DFT results

Within BEEF-vdW on rev-vdW-DF2 geometries, an ordered monolayer of the phosphonic acid C10H6F17O3P (R-PO(OH)2 → RPO3H* + ½ H2, R = 1H,1H,2H,2H-perfluorodecyl) on bare Cu(111) (3.64 molecules per nm², 2 per cell) (remark: not checked against measurements) is found to have a grafting energy per molecule from the vapour onto the ungrafted surface (favourable when negative) of -1.78 eV and a Φ_bare of 4.97 eV.